DFT results

We ran r²SCAN on B1 Co2 Ga2 Mn4 in I4/mmm, tetragonal and found that its ΔEf is -0.20 eV/atom.

We ran HSEsol on ordered ZrBr₀.₅Cl₁.₅ in R3m, rhombohedral and found that its ΔEf is -1.83 eV/atom.

We ran r²SCAN on LaAs2 in C2/m and found that its ΔEf is -1.20 eV/atom.

When B-type dysprosium(III) oxide is calculated with GGA-PBEsol, the ΔEf is -3.63 eV/atom. Experimentally, Dy2O3 (Ia-3) has a formation enthalpy of -1863.1 kJ/mol, or -3.8619 eV/atom (298 K).

We ran r2SCAN+rVV10 on YScSe3 in P2/m and found that its ΔEf is -2.07 eV/atom.

When Ca2HfTiO6 in R3 is calculated with r2SCANh, the ΔEf is -3.52 eV/atom.

We ran r²SCAN on C2 O5 Rb2 in P2₁, monoclinic and found that its ΔEf is -1.75 eV/atom.

We ran GGA-PBE on Ag1 As3 Zn4 in R3̄m, rhombohedral and found that its ΔEf is -0.05 eV/atom.

When Ag1 F6 Ga1 Mg1 in Imma, orthorhombic is calculated with r²SCAN, the ΔEf is -2.82 eV/atom.

When Eu2InAlS5 in Cm is calculated with r2SCAN+rVV10, the ΔEf is -1.64 eV/atom.

When Zn₂P₂Se₆ (zinc phosphorus triselenide) in R3̄, rhombohedral is calculated with r2SCANh, the ΔEf is -0.42 eV/atom.

We ran r2SCAN+rVV10 on Fe2O2F in C2/c and found that its ΔEf is -1.86 eV/atom.